Computed values

one gallium atom incorporated on the titanium sublattice of Ti5Si3 at 0.2 Å below the Si/Ti-terminated (0001) face
functional: r2SCAN+rVV10 on rescaled rev-vdW-DF2 geometries
remark: the same calculation in rev-vdW-DF2 missed its lab check on pure metals; the slab may have a lower magnetic state
substitutional incorporation energy (Ga source: gaseous GaH3 minus 3/2 H2, Ti sink: crystalline Ti): -1.27 eV
segregation energy E_seg with respect to the same type of site at a depth of 5.1 Å (negative if this site is favoured): -1.65 eV

amorphous AlF3, ligand transfer F* + Sn(acac)2 → acac* + SnF(acac), which hands acac to a top Al atom (originally bonded to 5 F), 1.39 nm² cell
functional: HSE06-D3(BJ)//r2SCAN+rVV10
remark: r2SCAN+rVV10 missed its lab check on barriers; a higher saddle may lie on the way; a lower path may exist; one site of one small amorphous model; the barrier may be largely the molecule's release from another site; the saddle may be that of another motion
activation barrier relative to the adsorbed state: 2.37 eV
E_TS − E_separated reactants: 0.04 eV
reverse barrier from the adsorbed products: 1.48 eV

amorphous In-Ga-Zn oxide (In:Ga:Zn = 5:1:6), O atom (bonded to 2 In and 2 Zn; 3.04 Å from the defect) at an O vacancy (charge 0; the missing O was bonded to 3 In; nearest metals In at 1.5 Å, In at 2.2 Å, In at 2.6 Å, In at 3.5 Å and Zn at 3.5 Å)
functional: HSE06 on r2SCAN geometries
remark: such values missed their lab check; a learned potential made the glass; includes a lasting rearrangement of the glass; the sign means little, as η is near 1
C_Q(¹⁷O): -2.63 MHz

In-Ga-O in the amorphous phase (In:Ga at. ratio 1:1), interstitial H (charge 0; as H on metal; nearest metals Ga at 1.9 Å, Ga at 2.5 Å, In at 2.7 Å, Ga at 2.7 Å and In at 2.7 Å)
functional: hybrid DFT (HSE06)
remark: not checked against measurements; a learned potential made the glass
energy gained per defect on disproportionation into the two neighbouring charge states, positive if this form is never stable, hydride only at -1: 2.09 eV

lateral Pd transport along the coincidence interface of the (111) face of Cu with the Si-terminated (111) face of 3C-SiC, matched at 13:9 surface cells, rotated by 13.9°, SiC strained by -1.4% and -1.4%
functional: DFT (r2SCAN)
remark: this method missed its lab check; an idealized interface
diffusion activation energy along [-101], including any defect formation: 1.82 eV
diffusion activation energy along [1-21], including any defect formation: 1.82 eV
activation energy in the easiest direction minus the bulk value: -0.25 eV
segregation-corrected activation energy difference, Q_gb + E_seg − Q_bulk (easiest direction): -0.51 eV

distorted, bare (100) slab of cubic TaN, surface Ta atom (bonded to 5 N, and to N of the adsorbate; 0.5 Å below the adsorbate-free surface's top heavy atom; one of 3 alike) beside intact adsorbed Zr(NEtMe)4, coverage 0.65 per nm²
functional: r2SCAN ΔSCF on r2SCAN+rVV10 geometries
remark: its lab check passed, but had no case like this; the thin slab distorts; the surface is metastable, as it has a lower form; the slab is probably too thin, so it may be 0.4 eV off; its calibration, in a metal, may not carry over
binding energy of the Ta 4f7/2 photoemission line (zero at the Fermi level, calibrated using one measured line): 23.96 eV

amorphous Ta2O5 with a surface OH concentration of 4.7 per nm², reaction O-Zr(C5H5)(NMe2)2* + H2O → O-Zr(C5H5)(NMe2)(OH)* + HNMe2 (co-reactant's ligand exchange; following O-H* + ZrCp(NMe2)3 → O-Zr(C5H5)(NMe2)2* + HNMe2; the grafted Zr is bonded to one O of the surface; one surface proton has also moved), 1.27 nm² cell
functional: RPBE//r2SCAN+rVV10
remark: r2SCAN+rVV10 missed its lab check on barriers; a barrierless path may exist; a lower path may exist; one patch of a glass that a learned potential made; the starting surface has a lower form
forward barrier from an intermediate state: 1.09 eV
E_TS − E(separated reactants): 0.89 eV

alpha-Al2O3 (R-3c), La on Al's site next to a vacancy of O, charge +2, atom: Al with 5 O at 1.75 to 1.94 Å, 2.2 Å from the defect
functional: PBEsol ΔSCF on r2SCAN geometries
remark: such values missed their lab check, which had only other elements
E_B(Al 2p) − E_B(Al 2p, perfect crystal): 0.84 eV

single oxygen vacancy with 2 extra H near the amorphous HfO2/amorphous SiO2 heterointerface (model 2), 1.0 Å into the amorphous HfO2 from interface 1
functional: DFT (r2SCAN)
remark: one site in one model; the same calculation in HSE06 missed its lab check
(+2/0) charge transition level above the VBM of amorphous HfO2: 2.38 eV

rutile titanium dioxide, Co_Ti, charge +2, spin 3/2, about Cs symmetry, nucleus: Ti with 6 O at 1.82 to 2.17 Å, 2.17 Å from the atom with the most spin
functional: hybrid DFT (HSE06)
remark: hardly checked against measurements for such a metal; a lower, rearranged state exists
isotropic HFCC of titanium-47: 1.94 MHz
⁴⁷Ti anisotropic hyperfine coupling b (A∥ = a + 2b): -0.07 MHz

a-InGaZnO (In:Ga:Zn = 1:1:4), Ga atom (bonded to 4 O; 3.62 Å from the defect) at an O vacancy (charge 0; the missing O was bonded to 1 In and 3 Zn; nearest metals Zn at 1.5 Å, Zn at 1.6 Å, Zn at 1.6 Å, In at 2.4 Å and Zn at 3.6 Å)
functional: HSE06 on r2SCAN geometries
remark: such values missed their lab check; a learned potential made the glass; the sign means little, as η is near 1
⁷¹Ga quadrupole coupling constant (C_Q): 10.7 MHz

In-Zn-O in the amorphous phase (In:Zn at. ratio 1:1), O atom (bonded to 1 In and 3 Zn; 3.14 Å from the defect) at an O vacancy (charge 0; the missing O was bonded to 3 In and 1 Zn; nearest metals Zn at 1.6 Å, In at 2.0 Å, In at 2.0 Å, In at 2.9 Å and In at 3.1 Å)
functional: DFT (r2SCAN)
remark: such values missed their lab check; a learned potential made the glass
C_Q(¹⁷O): -1.33 MHz
electric-field-gradient (EFG) asymmetry η: 0.05

cubic zinc-blende AlN with 8.33% of the cations substituted by Sr and 8.33% by Ti, stress-free, one quasi-random Al40Sr4Ti4N48 cell
functional: r2SCAN+rVV10
remark: not checked against measurements
a-axis lattice constant: 4.473 Å

adsorbed C2H5 on Ru(0001) bearing 0.6 preadsorbed 4-isopropyltoluene (p-cymene) molecules per nm², 1.59 nm² cell, cymene: p-cymene
functional: rev-vdW-DF2
net atoms-in-molecules (AIM) charge of the adsorbate: -0.29 e
adsorbate-induced work function change: -0.21 eV
highest adsorbate normal-mode frequency (harmonic approximation): 3015 cm^-1

copper dialuminide (CuAl2) (I4/mcm, No. 140), free-standing 1.1 nm thick (100) film, 11 atomic layers, both faces Al-terminated and cut 1.09 Å above the next Al layer, with 3.5 O atoms/nm² adsorbed in an ordered layer on the top face, 300 K, current along [010]
functional: PBEsol on rescaled r2SCAN geometries
remark: not checked against measurements; partly reconstructed from the ideal cut
ballistic conductance per unit width for a Fermi level shift of -0.2 eV: 7.62 G₀/nm
ballistic conductance per unit width for a Fermi level shift of -0.1 eV: 7.20 G₀/nm
ballistic conductance per unit width for a Fermi level shift of +0.1 eV: 7.32 G₀/nm
ballistic conductance per unit width for a Fermi level shift of +0.2 eV: 7.75 G₀/nm

7-cation-layer free-standing (100) slab of NaCl-type MgO (Fm-3m), 3×3 cell, bare, doped with 1 Sr for Mg per 79 Å² cell, dopants in the middle layers
functional: r2SCAN+rVV10
remark: not checked against measurements
mean Sr ECoN: 6.0
mean distance from Sr to its bonded neighbours: 2.285 Å
average q_Bader(Sr): 1.44 e
average bond vector change in regions remote from the dopants: 0.01 Å

the reaction Al(CH3CH(CH2)CH3)(Cp)* → Al(Cp)* + CH3CH(CH2)CH3* on Al-terminated NiAl(100)
functional: rev-vdW-DF2
remark: this method missed its lab check; an adsorbate's ring lies on the surface, and has nearly left its metal
energy barrier for the surface reaction from the adsorbed initial state: 0.59 eV

interstitial H in amorphous Ga2O3, 180-atom sample no. 3
functional: HISS + transition-state theory with r2SCAN prefactors
remark: a learned potential made the glass; the activation energy is too high, to judge by measurements
log10 defect diffusivity (cm²/s), 100 °C, E_F at conduction band minimum, trapping at q = -1: -20.1
log10 defect diffusivity (cm²/s), 200 °C, E_F at conduction band minimum, trapping at q = -1: -16.2
log10 defect diffusivity (cm²/s), 300 °C, E_F at conduction band minimum, trapping at q = -1: -13.7
log10 defect diffusivity (cm²/s), 400 °C, E_F at conduction band minimum, trapping at q = -1: -11.9

a-InGaZnO (In:Ga:Zn = 3:2:1), O atom (neighbours Ga at 1.79 Å (which has 4 O), Zn at 1.99 Å (5 O), In at 2.17 Å (6 O); 3.92 Å from the defect) at an O vacancy (charge 0; the missing O was bonded to 2 In, 1 Ga and 1 Zn; nearest metals In at 1.7 Å, Ga at 1.8 Å, Zn at 2.2 Å, In at 2.4 Å and In at 3.4 Å)
functional: HSE06 ΔSCF on r2SCAN geometries
remark: not checked against measurements; a learned potential made the glass
E_B(O 1s) − ⟨E_B(O 1s, defect-free film)⟩: -0.36 eV

AlCl3 adsorbed on a RuAl(100) slab, Al-terminated and precovered with 2.5 EtCp per nm², 1.61 nm² cell
functional: rev-vdW-DF2
remark: this method missed its lab check on clean surfaces; the search may have missed a lower arrangement of the layer; the clean surface's cell may differ in width
shift in adsorption energy vs. the clean surface (positive if weaker): 0.80 eV

gas-phase silylation W((CH3)3CN)2(N(CH3)2)2 + Si2H6 → W((CH3)3CN)2(N(CH3)2)(SiH3) + SiH3N(CH3)2
functional: ωB97X-D3(BJ)
entropy change from separated reactants to the transition state on the singlet potential energy surface at 298 K and 1 bar: -227.7 J/(mol K)
ΔZPVE from the separated reactants to the singlet TS: 14.9 kJ mol⁻¹

amorphous Ga-Zn oxide (Ga:Zn = 1:5), O atom (bonded to 4 Zn; 2.82 Å from the defect) at an O vacancy (charge 0; the missing O was bonded to 1 Ga and 2 Zn; nearest metals Zn at 1.6 Å, Zn at 1.6 Å, Ga at 1.6 Å, Zn at 3.2 Å and Zn at 3.4 Å)
functional: DFT (r2SCAN)
remark: not checked against measurements; a learned potential made the glass; with the core hole its sign may differ
initial-state ΔBE(O 1s) vs. the O mean in the defect-free film: -0.05 eV
change in the atom's initial-state O 1s binding energy on introducing the defect: 0.19 eV

(111)Si/Si3N4 structure, N atom (bonded to 3 Si at 1.76 to 1.77 Å; 3.4 Å from the defect's centre; 0.7 Å into the amorphous Si3N4 from the interface) at an N vacancy (charge 0; spin moment 1 μB; 1.2 Å into the amorphous Si3N4 from the interface) in a stack
functional: PBEsol ΔSCF on HSE06 geometries
remark: atoms' shifts narrowly missed their lab check; one small model of the interface; the mean of any spin-split line
N 1s binding energy shift relative to the average inside the defect-free amorphous Si3N4: -0.42 eV

In-Ga-O in the amorphous phase (In:Ga at. ratio 1:2), In atom (with a share of the trapped electrons; neighbours O at 2.13, 2.24, 2.25 and 2.31 Å; nearest metal Ga at 2.78 Å; 2.2 Å from the defect) at an O vacancy (charge 0; the missing O was bonded to 3 Ga; nearest metals Ga at 1.5 Å, In at 2.2 Å, Ga at 2.8 Å, Ga at 2.9 Å and Ga at 3.4 Å)
functional: LAK on r2SCAN geometries
remark: such values missed their lab check, which had only other elements; a learned potential made the glass
nuclear quadrupole interaction constant C_Q(¹¹⁵In): -202 MHz
electric-field-gradient (EFG) asymmetry η: 0.65